| crystal | space group | case | functional | remark | result |
|---|---|---|---|---|---|
| rhombohedral perovskite LaAlO$_3$ | - | Ca$_{\mathrm{La}}$-Sr$_{\mathrm{La}}$ pair | DFT-r2SCAN | - | binding energy E$_b$ (energy released on pairing) for (Ca$_{\mathrm{La}}$–Sr$_{\mathrm{La}}$)′′ from Ca$_{\mathrm{La}}$′ + Sr$_{\mathrm{La}}$′ -0.15 eV |
| alpha-Al$_2$O$_3$ | R$\bar{3}$c | Cl$_{\mathrm{O}}$-La$_{\mathrm{Al}}$ pair | DFT-HSE06 | Cl_O–La_Al(-1) is lower with its parts further apart; the host may rearrange around Cl_O–La_Al(-1); the host may rearrange around Cl_O(-1) | binding energy E$_b$ (energy released on pairing) for Fermi energy at the conduction band edge 0.50 eV |
| quartz-type GeO$_2$ | - | Al$_{\mathrm{Ge}}$-P$_{\mathrm{Ge}}$ pair | DFT-HSE06 | the host may rearrange around P_Ge(-1) | binding energy E$_b$ (energy released on pairing) for Fermi energy at the conduction band edge 0.67 eV |
| α-SnO | - | F$_{\mathrm{O}}$-Y$_{\mathrm{Sn}}$ pair | DFT-HSE06 | F_O–Y_Sn(0) has rearranged away from the named sites | binding energy E$_b$ (energy released on pairing) for Fermi energy at mid-gap 0.20 eV |
| monoclinic HfO$_2$ | P2$_1$/c | Ba$_{\mathrm{Hf}}$-C$_{\mathrm{O}}$ pair | DFT-HSE06 | Ba_Hf–C_O(-1) is lower with its parts further apart | binding energy E$_b$ (energy released on pairing) for (Ba$_{\mathrm{Hf}}$–C$_{\mathrm{O}}$)′ from Ba$_{\mathrm{Hf}}$′′ + C$_{\mathrm{O}}^{•}$ 1.95 eV |
| molybdenite (MoS$_2$) | P6$_3$/mmc | P$_{\mathrm{S}}$-H$_{\mathrm{i}}$ pair | DFT-HSE06 | - | binding energy E$_b$ (energy released on pairing) for (P$_{\mathrm{S}}$–H$_{\mathrm{i}}$)$^{×}$ from P$_{\mathrm{S}}$′ + H$_{\mathrm{i}}^{•}$ 1.74 eV |
| α-quartz SiO$_2$ | P3$_2$21 | F$_{\mathrm{O}}$-N$_{\mathrm{O}}$ pair | DFT-r2SCAN | F_O–N_O(0) is lower with its parts further apart | binding energy E$_b$ (energy released on pairing) for (F$_{\mathrm{O}}$–N$_{\mathrm{O}}$)$^{×}$ from F$_{\mathrm{O}}^{•}$ + N$_{\mathrm{O}}$′ 1.57 eV |